First-principles data

| Compound | Space group | Case | Method | Result |
|---|---|---|---|---|
| Hf₂Zr₂Ta₂O₁₃ | C2/m | - | hybrid DFT (HSE06) | computed smallest valence-to-conduction band separation at the same k-point 5.00 eV |
| BeZnAs₂ | Pca2₁ | - | HSEsol | computed electronic band gap 0.8 eV |
| MgPtAs₆ | R3̄ | - | DFT (r2SCAN) | E_f 0.0 eV/atom |
| PtGe4 | Ccce | - | G0W0 from r²SCAN | hot-electron lifetime at 2 eV (G0W0) 14.4 fs; inelastic mean free path (IMFP) of 2 eV electrons from G₀W₀ 9.7 nm; inelastic mean free path (IMFP) of 5 eV electrons from G₀W₀ 2.1 nm; inelastic lifetime τ of 2 eV holes in the G0W0 approximation 13.0 fs; inelastic mean free path (IMFP) of 2 eV holes from G₀W₀ 8.3 nm |
| MgZr₃N₄ | I4/mmm | (100) slab | DFT (r2SCAN) | WF 2.1 eV |
| Li₃PbBi₃ZnCl₁₆ | P4̄ | - | DFT (r2SCAN) | V/N 24 Å³ per atom |
| SiSe₂ | I4̄2d | - | r²SCAN+rVV10 | bulk elastic modulus 28 GPa |
| CaAl2O4 | I-4 | - | DFT (r2SCAN) | net magnetization 0.0 Bohr magnetons per atom |